r2SCAN+rVV10 predicts that a-Si-Y-O-N (cation ratio Si:Y = 65:35, N/(N+O) = 0.3) (remark: a learned potential made the glass) has a density of 3.685 g/cm³, a Young's modulus of 113 GPa, a mean coordination of the cations of 4.83, a mean bond length of 1.987 Å and a formation energy of -2.67 eV/atom.